Task: estimate the r2SCAN meta-GGA result for an O atom (bonded to 1 In and 2 Zn; to 1 In and 3 Zn without the defect; 2.40 Å from the defect) at an O vacancy (charge 0; the missing O was bonded to 1 In, 1 Ga and 1 Zn; nearest metals Ga at 1.4 Å, Zn at 1.5 Å, In at 2.8 Å, Ga at 3.3 Å and Zn at 3.5 Å) in amorphous In-Ga-Zn-O (In:Ga:Zn = 1:1:4) (remark: not checked against measurements; a learned potential made the glass; with the core hole its sign may differ).
Answer: O 1s XPS binding energy shift (initial-state approximation) referenced to the mean of all O sites in the defect-free film -0.62 eV and initial-state oxygen 1s core-electron binding energy minus that of the same atom without the defect -0.41 eV

Q: What does r2SCAN meta-GGA give for an O atom (bonded to 2 Ga and 1 Zn; 3.16 Å from the defect) at an O vacancy holding two H (charge 0; as two H on metals; the missing O was bonded to 1 In, 1 Ga and 1 Zn; nearest metals Ga at 2.2 Å, Zn at 2.2 Å, In at 2.3 Å, Zn at 3.3 Å and Zn at 3.5 Å) in amorphous In-Ga-Zn-O (In:Ga:Zn = 1:3:6) (remark: not checked against measurements; a learned potential made the glass; with the core hole its sign may differ)?
A: The O 1s XPS binding energy shift (initial-state approximation) referenced to the mean of all O sites in the defect-free film is -0.21 eV and the initial-state oxygen 1s core-electron binding energy minus that of the same atom without the defect is 0.02 eV.

Task: estimate the r2SCAN meta-GGA result for an O atom (bonded to 3 Ga; 2.95 Å from the defect) at an O vacancy holding two H (charge 0; as two H on metals; the missing O was bonded to 3 Ga; nearest metals Ga at 1.7 Å, Ga at 1.9 Å, Ga at 2.1 Å, Ga at 2.9 Å and Ga at 3.2 Å) in Ga2O3 (amorphous) (remark: not checked against measurements; a learned potential made the glass; with the core hole its sign may differ).
Answer: O 1s XPS binding energy shift (initial-state approximation) referenced to the mean of all O sites in the defect-free film 0.36 eV and initial-state oxygen 1s core-electron binding energy minus that of the same atom without the defect 0.24 eV

Task: estimate the r2SCAN meta-GGA result for an O atom (of a hydroxyl; neighbours Ga at 2.15 Å (which has 5 O), In at 2.19 Å (6 O), In at 2.27 Å (3 O); H at 0.969 Å; 0.97 Å from the defect) at interstitial H (charge -1; as a hydroxyl; nearest metals In at 2.6 Å, Ga at 2.6 Å, In at 2.6 Å, Ga at 2.9 Å and Ga at 3.3 Å) in amorphous In-Ga-Zn-O (In:Ga:Zn = 1:2:1) (remark: not checked against measurements; a learned potential made the glass; metals trap two of the electrons, and in HSE06 such forms are almost never as stable as charge +1; includes a lasting rearrangement of the glass; without the cell's charged background, about 0.2 eV higher per unit of positive charge; with the core hole its sign may differ).
Answer: O 1s XPS binding energy shift (initial-state approximation) referenced to the mean of all O sites in the defect-free film 0.87 eV and initial-state oxygen 1s core-electron binding energy minus that of the same atom without the defect 1.24 eV

Q: What does r2SCAN meta-GGA give for an O atom (neighbours Ga at 1.87 Å (which has 4 O), Ga at 1.88 Å (4 O), In at 2.20 Å (6 O)) in melt-quenched amorphous InGaZnO4 (quench rate 270 K/ps) (quenched sample no. 2, free of defects) (remark: not checked against measurements; a learned potential made the glass)?
A: The O 1s XPS binding energy shift (initial-state approximation) referenced to the mean of all O sites in the defect-free film is 0.07 eV.

Q: What does r2SCAN meta-GGA give for an O atom (bonded to 4 In; 3.02 Å from the defect) (the lower in shift of 2 such) at an O vacancy (charge +2; the missing O was bonded to 4 In; nearest metals In at 2.1 Å, In at 2.3 Å, In at 2.7 Å, In at 2.9 Å and In at 3.2 Å) in amorphous In-Ga-Zn-O (In:Ga:Zn = 10:1:1) (remark: not checked against measurements; a learned potential made the glass; without the cell's charged background, about 0.2 eV higher per unit of positive charge; with the core hole its sign may differ)?
A: The O 1s XPS binding energy shift (initial-state approximation) referenced to the mean of all O sites in the defect-free film is -0.22 eV and the initial-state oxygen 1s core-electron binding energy minus that of the same atom without the defect is -0.24 eV.

Q: What does r2SCAN meta-GGA give for an O atom (bonded to 1 In, 2 Ga and 1 Zn; to 1 In and 2 Ga without the defect; 3.43 Å from the defect) at interstitial H (charge -1; as H on metal; nearest metals Ga at 1.6 Å, In at 2.7 Å, Zn at 2.8 Å, In at 3.1 Å and Ga at 3.5 Å) in amorphous In-Ga-Zn oxide (In:Ga:Zn = 2:2:1) (remark: not checked against measurements; a learned potential made the glass; usually not the lowest form at this charge; includes a lasting rearrangement of the glass; without the cell's charged background, about 0.2 eV higher per unit of positive charge; with the core hole its sign may differ)?
A: The O 1s XPS binding energy shift (initial-state approximation) referenced to the mean of all O sites in the defect-free film is -0.26 eV and the initial-state oxygen 1s core-electron binding energy minus that of the same atom without the defect is -0.35 eV.

Task: estimate the r2SCAN meta-GGA result for an O atom (bonded to 3 In; 3.77 Å from the defect) at interstitial H (charge +1; as a hydroxyl; nearest metals In at 2.7 Å, In at 2.7 Å, In at 2.8 Å, In at 3.2 Å and Ga at 3.4 Å) in amorphous In-Ga-Zn-O (In:Ga:Zn = 2:1:1) (remark: not checked against measurements; a learned potential made the glass; without the cell's charged background, about 0.2 eV higher per unit of positive charge; with the core hole its sign may differ).
Answer: O 1s XPS binding energy shift (initial-state approximation) referenced to the mean of all O sites in the defect-free film 0.03 eV and initial-state oxygen 1s core-electron binding energy minus that of the same atom without the defect 0.09 eV

Q: What does r2SCAN meta-GGA give for an O atom (of a hydroxyl; neighbours In at 2.12 Å (which has 6 O), Zn at 2.13 Å (5 O), In at 2.31 Å (6 O); H at 0.973 Å; 0.97 Å from the defect) at interstitial H (charge -1; as a hydroxyl; nearest metals In at 2.5 Å, Zn at 2.6 Å, In at 2.7 Å, In at 2.7 Å and In at 3.0 Å) in amorphous In-Ga-Zn-O (In:Ga:Zn = 4:1:1) (remark: not checked against measurements; a learned potential made the glass; it may ionize in a larger cell; metals trap two of the electrons, and in HSE06 such forms are almost never as stable as charge +1; without the cell's charged background, about 0.2 eV higher per unit of positive charge; with the core hole its sign may differ)?
A: The O 1s XPS binding energy shift (initial-state approximation) referenced to the mean of all O sites in the defect-free film is 0.64 eV and the initial-state oxygen 1s core-electron binding energy minus that of the same atom without the defect is 0.64 eV.

Q: What does r2SCAN meta-GGA give for an O atom (bonded to 2 In and 2 Ga; to 3 In and 1 Ga without the defect; 3.49 Å from the defect) at interstitial H (charge +1; as a hydroxyl; nearest metals Ga at 2.4 Å, In at 2.4 Å, Ga at 2.6 Å, Ga at 2.6 Å and In at 2.8 Å) in amorphous indium-gallium oxide (2:1 In:Ga) (remark: not checked against measurements; a learned potential made the glass; includes a lasting rearrangement of the glass; without the cell's charged background, about 0.2 eV higher per unit of positive charge; with the core hole its sign may differ)?
A: The O 1s XPS binding energy shift (initial-state approximation) referenced to the mean of all O sites in the defect-free film is 0.57 eV and the initial-state oxygen 1s core-electron binding energy minus that of the same atom without the defect is 0.66 eV.

Task: estimate the r2SCAN meta-GGA result for an O atom (bonded to 3 Ga; 2.16 Å from the defect) at interstitial H (charge -1; as a hydroxyl; nearest metals Ga at 2.3 Å, Zn at 2.4 Å, Ga at 2.5 Å, Ga at 2.6 Å and Ga at 2.7 Å) in amorphous gallium-zinc oxide (5:1 Ga:Zn) (remark: not checked against measurements; a learned potential made the glass; metals trap two of the electrons, and in HSE06 such forms are almost never as stable as charge +1; includes a lasting rearrangement of the glass; without the cell's charged background, about 0.2 eV higher per unit of positive charge; with the core hole its sign may differ).
Answer: O 1s XPS binding energy shift (initial-state approximation) referenced to the mean of all O sites in the defect-free film 0.64 eV and initial-state oxygen 1s core-electron binding energy minus that of the same atom without the defect -0.18 eV

Task: estimate the r2SCAN meta-GGA result for an O atom (bonded to 2 In and 1 Ga; 3.38 Å from the defect) at interstitial H (charge -1; as a hydroxyl; nearest metals In at 2.4 Å, Ga at 2.5 Å, In at 2.5 Å, In at 2.7 Å and Ga at 3.0 Å) in amorphous indium-gallium oxide (1:1 In:Ga) (remark: not checked against measurements; a learned potential made the glass; metals trap two of the electrons, and in HSE06 such forms are almost never as stable as charge +1; includes a lasting rearrangement of the glass; without the cell's charged background, about 0.2 eV higher per unit of positive charge; with the core hole its sign may differ).
Answer: O 1s XPS binding energy shift (initial-state approximation) referenced to the mean of all O sites in the defect-free film -0.14 eV and initial-state oxygen 1s core-electron binding energy minus that of the same atom without the defect -0.40 eV

Q: What does r2SCAN meta-GGA give for an O atom (bonded to 3 In and 1 Zn; to 2 In and 1 Zn without the defect; 3.43 Å from the defect) at an O vacancy (charge 0; the missing O was bonded to 4 In; nearest metals In at 1.8 Å, In at 2.2 Å, In at 2.3 Å, In at 2.5 Å and In at 3.7 Å) in amorphous In-Ga-Zn-O (In:Ga:Zn = 5:1:3) (remark: not checked against measurements; a learned potential made the glass; with the core hole its sign may differ)?
A: The O 1s XPS binding energy shift (initial-state approximation) referenced to the mean of all O sites in the defect-free film is -0.10 eV and the initial-state oxygen 1s core-electron binding energy minus that of the same atom without the defect is -0.03 eV.

Q: What does r2SCAN meta-GGA give for an O atom (bonded to 1 Ga and 3 Zn; 3.18 Å from the defect) at an O vacancy (charge 0; the missing O was bonded to 4 Zn; nearest metals Zn at 1.4 Å, Zn at 1.9 Å, Zn at 1.9 Å, Ga at 3.3 Å and Zn at 3.5 Å) in amorphous gallium-zinc oxide (1:5 Ga:Zn) (remark: not checked against measurements; a learned potential made the glass; with the core hole its sign may differ)?
A: The O 1s XPS binding energy shift (initial-state approximation) referenced to the mean of all O sites in the defect-free film is 0.39 eV and the initial-state oxygen 1s core-electron binding energy minus that of the same atom without the defect is -0.06 eV.

Q: What does r2SCAN meta-GGA give for an O atom (bonded to 3 In and 1 Ga; 2.84 Å from the defect) at an O vacancy (charge 0; the missing O was bonded to 1 In and 2 Ga; nearest metals Ga at 1.6 Å, Ga at 1.9 Å, In at 2.0 Å, Ga at 3.2 Å and In at 3.2 Å) in amorphous indium-gallium oxide (3:1 In:Ga) (remark: not checked against measurements; a learned potential made the glass; with the core hole its sign may differ)?
A: The O 1s XPS binding energy shift (initial-state approximation) referenced to the mean of all O sites in the defect-free film is 0.20 eV and the initial-state oxygen 1s core-electron binding energy minus that of the same atom without the defect is -0.22 eV.

Task: estimate the r2SCAN meta-GGA result for an O atom (bonded to 3 In and 1 Ga; 3.16 Å from the defect) at an O vacancy (charge +2; the missing O was bonded to 2 In and 1 Ga; nearest metals Ga at 1.9 Å, In at 2.2 Å, In at 2.2 Å, In at 3.4 Å and In at 3.8 Å) in amorphous In-Ga-Zn-O (In:Ga:Zn = 3:1:1) (remark: not checked against measurements; a learned potential made the glass; includes a lasting rearrangement of the glass; without the cell's charged background, about 0.2 eV higher per unit of positive charge; with the core hole its sign may differ).
Answer: O 1s XPS binding energy shift (initial-state approximation) referenced to the mean of all O sites in the defect-free film 1.16 eV and initial-state oxygen 1s core-electron binding energy minus that of the same atom without the defect 0.30 eV

Task: estimate the r2SCAN meta-GGA result for an O atom (bonded to 2 Ga and 2 Zn; 2.90 Å from the defect) at an O vacancy holding one H (charge +1; as H on metal; the missing O was bonded to 3 In and 1 Ga; nearest metals Ga at 1.8 Å, In at 2.4 Å, In at 2.5 Å, In at 2.5 Å and Ga at 3.6 Å) in amorphous In-Ga-Zn-O (In:Ga:Zn = 2:1:2) (remark: not checked against measurements; a learned potential made the glass; without the cell's charged background, about 0.2 eV higher per unit of positive charge; with the core hole its sign may differ).
Answer: O 1s XPS binding energy shift (initial-state approximation) referenced to the mean of all O sites in the defect-free film 0.45 eV and initial-state oxygen 1s core-electron binding energy minus that of the same atom without the defect 0.01 eV

Q: What does r2SCAN meta-GGA give for an O atom (bonded to 4 Zn; to 5 Zn without the defect; 3.43 Å from the defect) at interstitial H (charge +1; as a hydroxyl; nearest metals Zn at 2.4 Å, Zn at 2.4 Å, Zn at 2.6 Å, Zn at 2.7 Å and Zn at 2.7 Å) in amorphous indium-zinc oxide (1:5 In:Zn) (remark: not checked against measurements; a learned potential made the glass; without the cell's charged background, about 0.2 eV higher per unit of positive charge; with the core hole its sign may differ)?
A: The O 1s XPS binding energy shift (initial-state approximation) referenced to the mean of all O sites in the defect-free film is -0.52 eV and the initial-state oxygen 1s core-electron binding energy minus that of the same atom without the defect is 0.25 eV.

Q: What does r2SCAN meta-GGA give for an O atom (bonded to 4 In; 2.68 Å from the defect) at an O vacancy holding two H (charge +2; as one H on metal and a hydroxyl; the missing O was bonded to 4 In; nearest metals In at 2.1 Å, In at 2.2 Å, In at 2.7 Å, In at 3.1 Å and In at 3.5 Å) in amorphous indium-zinc oxide (2:1 In:Zn) (remark: not checked against measurements; a learned potential made the glass; without the cell's charged background, about 0.2 eV higher per unit of positive charge; with the core hole its sign may differ)?
A: The O 1s XPS binding energy shift (initial-state approximation) referenced to the mean of all O sites in the defect-free film is 0.07 eV and the initial-state oxygen 1s core-electron binding energy minus that of the same atom without the defect is 0.23 eV.

Q: What does r2SCAN meta-GGA give for an O atom (bonded to 1 In, 1 Ga and 1 Zn; 3.09 Å from the defect) at an O vacancy holding two H (charge +2; as one H on metal and a hydroxyl; the missing O was bonded to 2 In and 1 Ga; nearest metals Ga at 1.9 Å, In at 2.1 Å, In at 2.2 Å, Ga at 3.2 Å and Ga at 3.2 Å) in amorphous In-Ga-Zn oxide (In:Ga:Zn = 1:3:2) (remark: not checked against measurements; a learned potential made the glass; without the cell's charged background, about 0.2 eV higher per unit of positive charge; with the core hole its sign may differ)?
A: The O 1s XPS binding energy shift (initial-state approximation) referenced to the mean of all O sites in the defect-free film is -0.05 eV and the initial-state oxygen 1s core-electron binding energy minus that of the same atom without the defect is 0.32 eV.

Task: estimate the r2SCAN meta-GGA result for an O atom (bonded to 1 In, 1 Ga and 2 Zn; 2.57 Å from the defect) at an O vacancy holding one H (charge -1; as H on metal; the missing O was bonded to 1 In, 1 Ga and 2 Zn; nearest metals Zn at 1.9 Å, Zn at 1.9 Å, In at 2.5 Å, Ga at 2.9 Å and In at 3.4 Å) in amorphous In-Ga-Zn-O (In:Ga:Zn = 1:1:2) (remark: not checked against measurements; a learned potential made the glass; it may ionize in a larger cell; metals trap two of the electrons, and in HSE06 such forms are almost never as stable as charge +1; includes a lasting rearrangement of the glass; without the cell's charged background, about 0.2 eV higher per unit of positive charge; with the core hole its sign may differ).
Answer: O 1s XPS binding energy shift (initial-state approximation) referenced to the mean of all O sites in the defect-free film 0.08 eV and initial-state oxygen 1s core-electron binding energy minus that of the same atom without the defect 0.33 eV

Q: What does r2SCAN meta-GGA give for an O atom (bonded to 1 Ga and 3 Zn; 3.55 Å from the defect) at an O vacancy (charge 0; the missing O was bonded to 1 Ga and 3 Zn; nearest metals Zn at 1.5 Å, Ga at 1.7 Å, Zn at 1.8 Å, Zn at 2.5 Å and Ga at 3.3 Å) in amorphous gallium-zinc oxide (1:1 Ga:Zn) (remark: not checked against measurements; a learned potential made the glass; with the core hole its sign may differ)?
A: The O 1s XPS binding energy shift (initial-state approximation) referenced to the mean of all O sites in the defect-free film is 0.34 eV and the initial-state oxygen 1s core-electron binding energy minus that of the same atom without the defect is -0.12 eV.

Task: estimate the r2SCAN meta-GGA result for an O atom (bonded to 1 In and 2 Zn; to 2 In and 3 Zn without the defect; 1.60 Å from the defect) at interstitial H (charge -1; as a hydroxyl; nearest metals Zn at 2.3 Å, In at 2.5 Å, In at 2.6 Å, In at 2.8 Å and In at 2.8 Å) in amorphous In-Zn oxide (In:Zn = 1:1) (remark: not checked against measurements; a learned potential made the glass; metals trap two of the electrons, and in HSE06 such forms are almost never as stable as charge +1; includes a lasting rearrangement of the glass; without the cell's charged background, about 0.2 eV higher per unit of positive charge; with the core hole its sign may differ).
Answer: O 1s XPS binding energy shift (initial-state approximation) referenced to the mean of all O sites in the defect-free film -0.32 eV and initial-state oxygen 1s core-electron binding energy minus that of the same atom without the defect -0.42 eV

Task: estimate the r2SCAN meta-GGA result for an O atom (bonded to 3 Ga; 2.60 Å from the defect) at an O vacancy holding one H (charge -1; as H on metal; the missing O was bonded to 3 Ga; nearest metals Ga at 1.9 Å, Ga at 2.0 Å, Ga at 2.6 Å, Ga at 3.2 Å and Ga at 3.4 Å) in amorphous indium-gallium oxide (1:5 In:Ga) (remark: not checked against measurements; a learned potential made the glass; metals trap two of the electrons, and in HSE06 such forms are almost never as stable as charge +1; without the cell's charged background, about 0.2 eV higher per unit of positive charge; with the core hole its sign may differ).
Answer: O 1s XPS binding energy shift (initial-state approximation) referenced to the mean of all O sites in the defect-free film -0.46 eV and initial-state oxygen 1s core-electron binding energy minus that of the same atom without the defect -0.20 eV